First-principles data

Q: What does r2SCAN give for the (010) surface of Sr7Sn3O2 in Cmmm (remark: on (010), N next to Sr, H to Sn)?
A: The dissociative chemisorption energy of NH3 with fragments on neighbouring sites at the r²SCAN level is 0.38 eV.

Q: What does r2SCAN give for a (10-10) slab of ThFeCo4 in P-6m2 (remark: on the ThCo side of (10−10), next to Co and Th)?
A: The dissociative chemisorption energy of NH3 with fragments on neighbouring sites at the r²SCAN level is -2.20 eV.

Task: estimate the r2SCAN result for a (1 0 1) slab of LuCoSn in Pnma (remark: on (101), next to Co and Lu).
Answer: dissociative chemisorption energy of NH3 with fragments on neighbouring sites at the r²SCAN level -2.73 eV

Q: What does r2SCAN give for a (0 1 0) slab of ScIn2 in Cmmm (remark: on (010), N next to In and Sc, H to Sc)?
A: The dissociative chemisorption energy of NH3 with fragments on neighbouring sites at the r²SCAN level is -0.96 eV.

Q: What does r2SCAN give for a (1 1 0) slab of TiCoBi in F-43m (remark: on (110), next to Co and Ti)?
A: The dissociative chemisorption energy of NH3 with fragments on neighbouring sites at the r²SCAN level is -1.72 eV.

Task: estimate the r2SCAN result for a (1 0 0) slab of Tm2V3Ge4 in P21/c (remark: on (100), N next to Tm and V, H to Ge, Tm and V).
Answer: dissociative chemisorption energy of NH3 with fragments on neighbouring sites at the r²SCAN level -1.24 eV

Q: What does r2SCAN give for the (112) surface of Ca3Au4In7 in C2/m (remark: on (112), N next to Ca and In, H to Au and In)?
A: The dissociative chemisorption energy of NH3 with fragments on neighbouring sites at the r²SCAN level is -0.04 eV.

Q: What does r2SCAN give for the (101) surface of ThFeC in P42/mmc (remark: on (101), N next to Fe, H to Fe and Th)?
A: The dissociative chemisorption energy of NH3 with fragments on neighbouring sites at the r²SCAN level is -1.83 eV.

Q: What does r2SCAN give for a (10-14) slab of KMg2Cd2As3 in R-3m (remark: on (10−14), N next to Mg, H to As)?
A: The dissociative chemisorption energy of NH3 with fragments on neighbouring sites at the r²SCAN level is -0.03 eV.

Task: estimate the r2SCAN result for a (2 0 1) slab of Th2Co2Tl in P4/mbm (remark: on (201), next to Co and Th).
Answer: dissociative chemisorption energy of NH3 with fragments on neighbouring sites at the r²SCAN level -1.56 eV

Q: What does r2SCAN give for a (0 1 3) slab of TiNb2C2 in Fddd (remark: on (013), N next to Nb, H to Nb and Ti)?
A: The dissociative chemisorption energy of NH3 with fragments on neighbouring sites at the r²SCAN level is -2.78 eV.

Task: estimate the r2SCAN result for the (001) surface of Sc2HfN3 in I4/mmm (remark: on (001), N next to Sc, H to N).
Answer: dissociative chemisorption energy of NH3 with fragments on neighbouring sites at the r²SCAN level -0.17 eV

Q: What does r2SCAN give for a (0 0 1) slab of O-Ti2NbAl (remark: on (001), N next to Ti, H to Al, Nb and Ti)?
A: The dissociative chemisorption energy of NH3 with fragments on neighbouring sites at the r²SCAN level is -2.13 eV.

Task: estimate the r2SCAN result for a (10-14) slab of HfNbC2 in R-3m (remark: on (10−14), N next to Hf, H to C).
Answer: dissociative chemisorption energy of NH3 with fragments on neighbouring sites at the r²SCAN level -0.38 eV

Task: estimate the r2SCAN result for the (131) surface of SrCuSn3 in Cmmm (remark: on (131), N next to Sr, H to Sn).
Answer: dissociative chemisorption energy of NH3 with fragments on neighbouring sites at the r²SCAN level 0.24 eV

Q: What does r2SCAN give for the (131) surface of Zr2ZnIn3 in Cmmm (remark: on (131), N next to Zn and Zr, H to Zr)?
A: The dissociative chemisorption energy of NH3 with fragments on neighbouring sites at the r²SCAN level is -1.53 eV.